Simulation summary

hexagonal UPt2Sn (P6_3/mmc) by DFT-PBEsol => enthalpy of formation -0.44 eV/atom
BaPt (P63/mmc) by MACE-MPA-0 (machine-learned potential) => enthalpy of formation -0.75 eV/atom
Co2Ni3Al2 (C2/m) by PET-OMat-S (machine-learned potential) => enthalpy of formation -0.34 eV/atom
orthorhombic AuSn4Sb3 (Pmn2_1) by PET-MAD-S 1.6 (machine-learned potential) => enthalpy of formation 0.05 eV/atom
Sr2TaNO3 (Cmcm) by DFT-HSE06 => enthalpy of formation -2.64 eV/atom
trigonal BaInGe (P3m1) by DFT-HSE06 (remark: doubtful: it includes the strain energy of another functional's geometry) => enthalpy of formation -0.53 eV/atom
tetragonal Co2NiAl (I-4m2) by MACE-MPA-0 (machine-learned potential) => enthalpy of formation -0.26 eV/atom
KLiTlSb (R3m) by N12 (remark: doubtful: it includes the strain energy of another functional's geometry) => enthalpy of formation -0.24 eV/atom
hexagonal Sc3Pd2PtSn3 (P-6) by DFT-PBEsol => enthalpy of formation -0.96 eV/atom
orthorhombic BaSr5Ti4O14 (Cmmm) by DFT-r2SCAN => enthalpy of formation -3.43 eV/atom
tetragonal Au5CuBi4 (I4) by DFT-HSE06 (remark: doubtful: it includes the strain energy of another functional's geometry) => enthalpy of formation 0.02 eV/atom
Nb2RuSi2 (P4/mbm) by DFT-PBEsol => enthalpy of formation -0.67 eV/atom
monoclinic Al3Ga3PAs2Sb3 (Cm) by MACE-MPA-0 (machine-learned potential) => enthalpy of formation -0.27 eV/atom
monoclinic MoPt2Se5Te (Cm) by MS-B86bl (remark: doubtful: it includes the strain energy of another functional's geometry) => enthalpy of formation -0.25 eV/atom
orthorhombic La7Bi3N2 (Cmmm) by r²SCAN+D4+SOC => enthalpy of formation -1.15 eV/atom
rhombohedral Mo3PtS4Te4 (R3m) by DFT-HSE06 (remark: doubtful: it includes the strain energy of another functional's geometry) => enthalpy of formation -0.53 eV/atom